First-principles data

Task: estimate the SCAN result for the point defect V_In^0 (site 5 of 7) in ordered In0.875Ga0.125N (space group P3m1) (48-atom cell) (remark: doubtful: the moment doesn't fit the electron count, so bands are partly filled on this k-mesh).
Answer: cell spin magnetic moment 3.108 Bohr magnetons and maximum site-projected spin moment 0.550 Bohr magnetons

Q: What does PBE+rVV10L give for Si-III(001) surface (10.0 Å film, hydrogen-capped)?
A: The ionization potential is 4.32 eV.

Q: What does DFT-HSE06 give for an atomically thin sheet of PtS2?
A: The ionization potential is 7.03 eV.

Task: estimate the DFT-PBE result for the (110) surface of Sc4InN5 (space group C2/m) (12.1 Å film).
Answer: calculated Eg^dir 0.912 eV